Computed values

- gas-phase ligand-exchange reaction Pt(CH2CHCH2)2 + Ga(CH3)3 → Pt(CH2CHCH2)(CH3) + Ga(CH2CHCH2)(CH3)2: ωB97X-D3(BJ) Pt-C bond length in the first product (bond formed by the reaction) 2.04 angstrom, Mayer bond order of the first product's new platinum–carbon bond 0.95, net atomic charge of Pt in the first product by Hirshfeld partitioning 0.24 e, Ga-C distance (new bond, second product) 1.99 angstrom, MBO(Ga–C) for the new bond in the second product 1.19, Hirshfeld atomic charge of Ga in the second reaction product 0.48 e